{"compound": "Pd diffusion along the (10-11)[1-210] symmetric tilt grain boundary in hcp Ru", "method": "RPBE", "remark": "the same calculation in r2SCAN missed its lab check", "vacancy-mediated migration barrier of substitutional Pd on Ru sites along [1-210], as an Pd–vacancy pair [eV]": 1.89, "vacancy-mediated migration barrier of substitutional Pd on Ru sites along [10-1-2], as an Pd–vacancy pair [eV]": 2.47}